First-principles data

With PBEsol ΔSCF on r²SCAN+rVV10 geometries, we obtain for an N atom (in C8H20HfN2; bonded to 2 C and Hf, and to Hf of the surface) of the adsorbed product of the step O-H* + O-Hf(NEt2)3* → (O)2Hf(NEt2)2* + HNEt2 (earlier: Hf(NEt2)4 binds at O-H and loses NEt2 as HNEt2) on hydroxylated m-HfO2(-111) with terminal and bridging OH coverages of 2.3 and 2.3 nm⁻² (surface concentration Γ = 0.76 nm⁻²) (remark: not checked against measurements; the product may have lower forms) a core-level N 1s binding-energy shift (relative to N bonded to 2 C and Hf in gaseous Hf(NEt2)4) of 0.21 eV.